{"formula": "W2ReS4Te2", "sg": "P3m1", "xc": "rev-vdW-DF2", "density of states within about 0.2 eV of the Fermi energy [states/eV per atom]": 0.248}